{"compound": "interstitial H in amorphous Sn-Zn oxide (Sn:Zn = 1:1)", "system": "155-atom sample no. 3", "method": "HISS + transition-state theory with r2SCAN prefactors", "remark": "a learned potential made the glass; the activation energy is too high, to judge by measurements on In-Ga-Zn oxides", "log₁₀ Dq (cm² s⁻¹), q = +1, at 100 °C": -17.1, "log₁₀ Dq (cm² s⁻¹), q = +1, at 200 °C": -13.7, "log₁₀ Dq (cm² s⁻¹), q = +1, at 300 °C": -11.6, "log₁₀ Dq (cm² s⁻¹), q = +1, at 400 °C": -10.2}
{"compound": "interstitial H in amorphous InGaZnO4", "system": "mean over samples", "method": "r2SCAN + transition-state theory", "remark": "a learned potential made the glass; the activation energy is too high, to judge by measurements", "trap-limited defect diffusivity at 100 °C as log10(D in cm²/s), EF at the CBM, trapping in charge state -1": -17.6, "trap-limited defect diffusivity at 200 °C as log10(D in cm²/s), EF at the CBM, trapping in charge state -1": -14.2, "trap-limited defect diffusivity at 300 °C as log10(D in cm²/s), EF at the CBM, trapping in charge state -1": -12.0}